Simulation summary

r²SCAN run on amorphous InGaZnO4 of low density (5.24 g/cm³), Ga atom (bonded to 4 O; 3.15 Å from the defect) at an O vacancy (charge +2; the missing O was bonded to 1 In and 2 Zn; nearest metals Zn at 2.2 Å, In at 2.4 Å, Zn at 3.0 Å, Ga at 3.1 Å and Ga at 3.2 Å) (remark: such values missed their lab check; a learned potential made the glass) finished: quadrupole coupling C_Q of ⁷¹Ga = -17.6 MHz, field-gradient asymmetry η = 0.57